Computed values

aqueous-phase F⁻ attack that cleaves the Si–N bond of the SiN_x model cluster SiF3-N(SiH3)2, 2 further explicit waters, etchant at 1 mol/L, associative path by ωB97M-V/SMD//B3LYP-D4 (remark: this method missed its lab check) => electronic energy of intermediate 1 (adduct) referenced to the infinitely separated reactants -114.3 kJ mol⁻¹, ΔE‡_elec (separated reactants → TS2, Si–O bond formation) -91.9 kJ mol⁻¹, ΔE_el(separated reactants → adduct IM2) -105.6 kJ mol⁻¹, TS3 electronic energy relative to the sum of the isolated reactant energies (2-fold H transfer) -53.8 kJ mol⁻¹, IM3 adduct electronic energy (vs. free reactants) -122.8 kJ mol⁻¹, electronic energy of TS4 (Si–N bond cleavage) relative to the separated reactants -120.5 kJ mol⁻¹
first intermediate in the aqueous cleavage of the Si-F bond of Si(OH)3-F by water, 6 further explicit waters, in pure water, associative path; at this point: adduct by B3LYP-D4/C-PCM => Si–F(leaving group) distance 1.713 Å
baddeleyite (zirconia), rhenium substituting for zirconium (Re_Zr), charge +3, atom: O with 1 Re at 1.83 Å and 2 Zr at 2.29 to 2.34 Å, 1.8 Å from the defect by r²SCAN => ground-state partial charge on oxygen from Bader analysis -1.02 e, shift in the QTAIM atomic charge of O from its value in the defect-free crystal 0.28 e
a free-standing (-111) film of 6 cation layers cut from monoclinic (P21/c) Hf0.5Zr0.5O2, Hf and Zr in alternate planes, 2×1 cell, bare, doped with 2 La for Hf and 1 O vacancy per 88 Å² cell, dopants in the middle layers by one-shot HSE06 on r²SCAN+rVV10 orbitals and geometries (remark: not checked against measurements; the k-mesh can miss a band edge) => surface ionization potential on the side where the vacuum level lies higher 7.64 eV, IE (lower-E_vac face) 7.31 eV, electron affinity E_ea of the termination with the higher vacuum energy 2.63 eV, E_EA on the low-vacuum-level side of the slab 2.30 eV, calculated bandgap (counting any surface states) 5.01 eV